Calculated properties

Crystal; System; Theory; Remark; Shift of the onset of the O K-edge absorption (relative to the same atom without the defect) [eV]; Shift of the centroid of the O K-edge absorption (relative to the same atom without the defect) [eV]
amorphous In-Ga mixed oxide with a molar In-to-Ga ratio of 1:5; "O atom (of a hydroxyl; neighbours Ga at 1.86 Å (which has 5 O), In at 2.26 Å (6 O); H at 0.982 Å; 0.98 Å from the defect) at interstitial H (charge +1; as a hydroxyl; nearest metals Ga at 2.3 Å, Ga at 2.5 Å, Ga at 2.7 Å, In at 2.9 Å and In at 3.1 Å)"; r2SCAN with half a core hole; "such values missed their lab check; a learned potential made the glass"; 1.15; 1.32
amorphous multicomponent oxide with In, Ga and Zn cations in a mole ratio of 3:2:1; "O atom (neighbours Ga at 1.81 Å (which has 4 O), In at 2.07 Å (5 O), In at 2.13 Å (6 O); 3.73 Å from the defect) at an O vacancy (charge 0; the missing O was bonded to 2 In, 1 Ga and 1 Zn; nearest metals Ga at 1.5 Å, In at 2.1 Å, In at 2.6 Å, Zn at 2.9 Å and Zn at 3.0 Å)"; r2SCAN with half a core hole; "such values missed their lab check; a learned potential made the glass"; -0.19; 0.23